{"compound": "Sr3Ta2VO9", "space_group": "P-3m1", "method": "r2SCAN+U", "remark": "without LO-TO splitting", "maximum zone-center phonon frequency (no LO-TO splitting) [cm^-1]": 847}
{"compound": "Zr3Pd4Bi4", "space_group": "I-42m", "method": "r²SCAN", "highest LO frequency of the IR-active modes [cm^-1]": 202}